First-principles data

Compound & Space group & System & Method & Remark & VBM depth below vacuum [eV] \\
\hline
AlNaP2Se6 & - & As_{P} in a sheet, doped with 7.14% arsenic & r2SCAN meta-GGA & - & 6.5 \\
LiLuTe2(11-20) surface & P-3m1 & film 4.2 angstroms in thickness & DFT (PBEsol) & - & 5.7 \\
AsBiHg(11-20) surface & P3m1 & film 8.2 angstroms in thickness & r2SCAN+SOC & - & 4.6 \\
In2AlNP2 & Imm2 & (010) surface, 9.8 Å film & DFT-LDA & - & 4.7 \\
In2STe2(100) surface & Imm2 & film 4.4 angstroms in thickness & DFT (PBEsol) & - & 5.6 \\
MoS8W3 & Pm & isolated sheet, 2 ML & r2SCAN+rVV10 & doubtful & 5.6 \\
Y2Ge3N4O3 & - & (100) film, about 8 Å thick (on the ordered crystal's own axes), with Sb for the outermost N & DFT (PBEsol) & - & 4.1 \\
BiO8SbY2(010) surface & Cmmm & film 10.8 angstroms in thickness & DFT (PBEsol) & - & 6.9 \\
RbAu3Si & R3m & (11-20) surface, 6.8 Å film & DFT (PBEsol) & - & 3.8 \\
potassium orthovanadate(100) surface & I-42m & film 11.1 angstroms in thickness & r2SCAN+rVV10 & - & 4.7 \\
NNbO2Sr(100) surface & I4cm & film 11.1 angstroms in thickness & HSE06 hybrid DFT & - & 5.7 \\
Cd2HgS2Se & Cmc21 & (100) surface, 6.3 Å film & HSE06 hybrid DFT & - & 6.3 \\
Bi2S3Sb2Te3 & - & isolated sheet & optB88-vdW & - & 5.5 \\
AgBiF4(110) surface & I41md & film 10.8 angstroms in thickness & HSE06 hybrid DFT & - & 7.9 \\
Hf2ZrTi2S10 & C2/m & sheet, 2 layers & DFT-LDA & - & 6.3 \\
BaSrTe2(110) surface & P4/mmm & film 10.2 angstroms in thickness & DFT (PBEsol) & - & 4.3 \\